First-principles data

r2SCAN+U predicts that Li4TaVO6 [C2] has a volume of 9.2 Å³/atom.